When the (C_{O}–Nb_{Hf}) defect complex in m-hafnia (charge +2, at a 3-fold site of O, C1 symmetry, local vibrational mode: the only one, mainly a stretch of O-C) is calculated with PBEsol at r2SCAN's lattice (remark: its lab check passed, but had no case like this), the harmonic vibrational frequency is 989 cm-1.
We ran HSE06 at r2SCAN's lattice on the (C_{Si}–N_{C}) defect complex in 4H-silicon carbide (4H polytype, charge +1, Cs symmetry, local vibrational mode: the 3rd highest of 3, mostly of atoms other than the defect's C and N, in a phonon gap) (remark: its lab check passed, but had no case like this) and found that its harmonic vibrational frequency is 648 cm-1.
When the band of the umbrella of CH3 bonded to Ga (2 modes per cell) at the reacting site after the step O-H* + GaMe3 → O-GaMe2* + CH4 on hydroxylated (101) face of α-cristobalite SiO2 with 4.9 OH nm⁻² present as single silanols (supercell cross-section 1.6 nm²) is calculated with DFT (PBEsol) (remark: such values missed their lab check in r2SCAN+rVV10; the product may have lower forms), the intensity-weighted average harmonic wavenumber is 1177 cm-1.
We ran RPBE at r2SCAN's lattice on the (F_{O}–H_{i}) defect complex in sinoite (disilicon dinitride oxide) (charge -2, C1 symmetry, local vibrational mode: the only one, mainly a stretch of Si-H) (remark: the structure may be metastable in r2SCAN) and found that its harmonic vibrational frequency is 1783 cm-1.
When the (Mg_{C}–H_{i}) defect complex in cubic diamond (carbon) (charge +1, Cs but nearly C3v symmetry, local vibrational mode: the only one, mainly a stretch of C-H) is calculated with RPBE at r2SCAN's lattice (remark: rough, as the stretch pulls hard on its neighbours), the harmonic vibrational frequency is 4096 cm-1.
When interstitial H next to interstitial O in diamond cubic Si (Fd-3m) (charge +1, Cs symmetry, local vibrational mode: the 2nd highest of 4, shared by the defect's O and H) is calculated with HSE06 at r2SCAN's lattice, the harmonic frequency calculated in the 64-atom host supercell with one k-point is 1132 cm-1.
We ran RPBE at r2SCAN's lattice on N_{Ga} in wurtzite gallium(III) nitride (charge +2, Cs symmetry, local vibrational mode: the 3rd highest of 7) and found that its harmonic vibrational frequency is 769 cm-1.
We ran DFT (r2SCAN) on the (Al_{Si}–H_{i}) defect complex in beta-silicon nitride (P6_3/m) (charge 0, C1 symmetry, local vibrational mode: the 3rd highest of 5, a bend or wag of H across its bond to N) and found that its harmonic vibrational frequency is 1239 cm-1 and its harmonic vibrational frequency with one ¹⁴N atom 1.06 Å from the defect's H replaced by ¹⁵N is 1238 cm-1.
We ran r2SCAN+rVV10 on the band of the Ge-H stretch of GeH bonded to Ge and two Si (one mode per cell) at the reacting site before the step Si-H* + MoO2Cl2 → Si-MoO2Cl* + HCl on (2×1)-reconstructed Si0.5Ge0.5(100) surface with each dimer atom capped by a single H (supercell cross-section 1.2 nm²) (remark: one random arrangement of the alloy) and found that its harmonic frequency is 2062 cm-1, its fundamental frequency in the Morse oscillator model is 1981 cm-1 and its ω_harm (D in place of H) is 1468 cm-1.
We ran DFT (r2SCAN) on the (H_{i}–H_{i}) defect complex in ordered Hf0.5Zr0.5O2 (Pc) (polar orthorhombic phase, Hf and Zr in alternate (001) planes, charge 0, C1 symmetry, local vibrational mode: the highest of 4, mainly a stretch of H-H) and found that its harmonic vibrational frequency is 4188 cm-1 and its harmonic vibrational frequency of the doubly deuterated defect (both H → D) is 2963 cm-1.
When gaseous NOI⁻ (doublet, in loosely held pieces, anion of: iodooxonitrogen) is calculated with ωB97X-D3(BJ), the harmonic vibrational frequency of mode 1 of 3 (ascending order) is 60 cm-1, the harmonic vibrational frequency of mode 2 of 3 (ascending order) is 145 cm-1 and the harmonic vibrational frequency of mode 3 of 3 (ascending order) is 1974 cm-1.
We ran r2SCAN+rVV10 on a gain peak (mostly the Ge-H stretch of GeH bonded to three Ge) in the infrared difference spectrum (after less before, reacting groups only, field normal to the surface, 20 cm-1 line width) of the step Ge-H* + HfCl4 → Ge-HfCl3* + HCl on Ge(100)-(2×1) with the dangling bond of each dimer atom saturated by H (supercell cross-section 1.3 nm²) (remark: the product may have lower forms) and found that its harmonic frequency is 2038 cm-1.
When gaseous La(SH) (name: (sulfanyl)lanthanum) is calculated with ωB97X-D3(BJ), the harmonic vibrational frequency of mode 1 of 3 (ascending order) is 173 cm-1, the harmonic vibrational frequency of mode 2 of 3 (ascending order) is 374 cm-1 and the harmonic vibrational frequency of mode 3 of 3 (ascending order) is 2654 cm-1.
We ran DFT (PBEsol) on the band of the O-H stretch of OH bonded to three Zn (one mode per cell) at the reacting site after the step O-H* + SiMe3(NMe2) → O-SiMe3* + HNMe2 on hydroxylated wz-ZnO(0001) with 5.6 OH per nm² in bridging positions (supercell cross-section 1.1 nm²) (remark: such values missed their lab check in r2SCAN+rVV10; the slab has an unscreened polarization field; the product may have lower forms) and found that its harmonic frequency is 3676 cm-1.
When gaseous GeCl2I (name: dichloroiodogermyl radical) is calculated with ωB97X-D3(BJ), the harmonic vibrational frequency of mode 1 of 6 (ascending order) is 95 cm-1, the harmonic vibrational frequency of mode 2 of 6 (ascending order) is 115 cm-1, the harmonic vibrational frequency of mode 3 of 6 (ascending order) is 152 cm-1, the harmonic vibrational frequency of mode 4 of 6 (ascending order) is 259 cm-1, the harmonic vibrational frequency of mode 5 of 6 (ascending order) is 420 cm-1 and the harmonic vibrational frequency of mode 6 of 6 (ascending order) is 435 cm-1.
We ran rev-vdW-DF2 on the band of the skeletal bend at Mo bonded to five F and O (one mode per cell) at the reacting site before the step O-MoF5* + H2O → O-MoF4(OH)* + HF (earlier: MoF6 binds at O-H and loses F as HF) on (0001)-oriented α-Al2O3 with a hydroxylated surface (15.3 bridging OH sites/nm²) (supercell cross-section 1.4 nm²) (remark: such values missed their lab check in r2SCAN+rVV10; less sure, as it couples to atoms that were held) and found that its harmonic frequency is 309 cm-1.
When Na on Zn's site next to interstitial H in zinc-blende ZnS (F-43m) (charge 0, C3v symmetry, local vibrational mode: the 2nd highest of 8, a bend or wag of H across its bond to S, 2-fold degenerate) is calculated with RPBE at r2SCAN's lattice, the harmonic frequency calculated in the 64-atom host supercell with one k-point is 490 cm-1.
When the (Be_{In}–H_{i}) defect complex in zinc-blende indium(III) phosphide (charge 0, C3v symmetry, local vibrational mode: the 3rd highest of 7 found about its light atoms, a bend or wag of H across its bond to P, 2-fold degenerate) is calculated with HSE06 at r2SCAN's lattice (remark: further local modes may be missing), the harmonic frequency calculated in the 64-atom host supercell with one k-point is 516 cm-1.